| Compound | Space group | System | Theory | Remark | Result |
|---|---|---|---|---|---|
| Sc3PtZn2 | P-3m1 | - | the Boltzmann equation for a metal (r²SCAN, scaled by Ziman's formula, with PBEsol's spin-orbit correction) | - | phonon-limited resistivity at 77 K from the Ziman formula (r2SCAN, including any spin-orbit correction) 9.99 μΩ·cm |
| Os1 Sc5 Zn4 | #166 | (10-17) slab | r2SCAN | - | specific surface energy 1.6 J m⁻² |
| Ca4Cu2O7 | P21/c | - | phonons at Γ and the response to a field (r²SCAN+U) | - | total (electronic + ionic) dielectric constant passed to AMSET 17.3; effective POP energy 46 meV |
| Ca3 Nb2 O8 | #88 | - | r2SCAN | - | phonon mean-free-path at a normalised accumulated thermal conductivity of 0.5 at room temperature (Peierls–Boltzmann equation, r²SCAN) 13.1 nm; Γ_4ph/Γ_total of heat-carrying phonons at room temperature (r2SCAN, BTE) 8.1 % |
| Lu2 O5 Ti1 | #40 | (011) slab | r2SCAN | - | specific surface energy 0.9 J m⁻² |
| Ca2 Cu1 O8 P2 | #2 | - | r²SCAN+U+rVV10 | with a line 88% as strong at 1033 cm⁻¹ | phonon frequency with the largest IR intensity 996 cm^-1 |
| Mg2Si2As3P | C2 | - | r²SCAN with the gap of HSE06, with independent particles | - | extinction coefficient k of the film at 365 nm 1.19; index of refraction of the film at 365 nm 4.22 |
| Cu4 Hf3 Si2 | #189 | - | r2SCAN | - | magnetic moment per atom 0.0 μB per atom |
| Au4 Cd5 Rb2 | #69 | (111) slab | r2SCAN | - | E_vac − EF 3.0 eV |
| GeSi7 | P-43m | - | HSE06 | - | theoretical minimum direct energy gap 0.96 eV; theoretical band gap including spin-orbit coupling 0.93 eV |
| Li5 O5 Re1 | #12 | (110) slab | r2SCAN | - | specific surface energy 0.9 J m⁻² |
| Ga1 Lu1 O4 Zn1 | #10 | - | r²SCANh | - | theoretical E_gap 3.6 eV |